{"formula": "NaYbS2", "sg": "R-3m", "xc": "mBJ+SOC", "CBM effective mass [m_0]": 0.60}
{"formula": "BiLuSe8Ta2", "sg": "Cm, No. 8", "xc": "DFT-r2SCAN", "CBM effective mass [m_0]": 0.41}
{"formula": "Bi2FeAlO6", "sg": "R3", "case": "+1% biaxial strain in the (0001) plane", "xc": "DFT-r2SCAN", "remark": "not the ground state; doubtful: two programs disagree under PBEsol", "CBM effective mass [m_0]": 2.63}
{"formula": "Al2N3Y", "sg": "Immm, No. 71", "xc": "DFT-PBE", "CBM effective mass [m_0]": 0.39}
{"formula": "W2SSe3", "case": "sheet, +1% uniaxial strain in its plane, at right angles to a shortest lattice vector", "xc": "PW91", "CBM effective mass [m_0]": 0.33}
{"formula": "I2K4O", "sg": "I4/mmm, No. 139", "case": "-2% (100) biaxial strain", "xc": "DFT-PBE", "remark": "doubtful: the differences between the cells may be largely numerical noise or rounding", "CBM effective mass [m_0]": 0.34}
{"formula": "Ba3O9SrTa2", "sg": "P6_3/mmc, No. 194", "xc": "DFT-r2SCAN", "remark": "doubtful", "CBM effective mass [m_0]": 1.27}
{"formula": "BiH2INa2", "sg": "Pm, No. 6", "xc": "DFT-PBE", "CBM effective mass [m_0]": 0.15}
{"formula": "BaBiNaO6Zr", "sg": "P4/nmm, No. 129", "case": "uniaxial strain ε = -1.5% along [110]", "xc": "DFT-r2SCAN", "CBM effective mass [m_0]": 0.38}
{"formula": "Tl3AsSe2S", "sg": "Cm", "case": "+1.6% uniaxial strain along [001], other dimensions held", "xc": "DFT (LDA)", "remark": "doubtful: the gap is so narrow that the bands may be inverted", "CBM effective mass [m_0]": 0.30}
{"formula": "rock-salt magnesium telluride", "xc": "AM05", "CBM effective mass [m_0]": 0.21}
{"formula": "CdTe2Zn", "sg": "Cm, No. 8", "xc": "optB88-vdW", "CBM effective mass [m_0]": 0.07}